Computed values

Q: What does DFT (r2SCAN) give for Th₂NiSnN₂As₂ (P4̄m2)?
A: The E_form is -1.1 eV per atom.

Q: What does PET-OMat-S (machine-learned potential) give for Ga2Al2N3P (Cm)?
A: The E_form is -0.6 eV per atom.

Task: estimate the DFT-PBEsol result for CdSnBr₆ (P3).
Answer: E_form -0.8 eV per atom

Q: What does MACE-MPA-0 (machine-learned potential) give for MnPt₂ (I4₁/amd)?
A: The E_form is -0.4 eV per atom.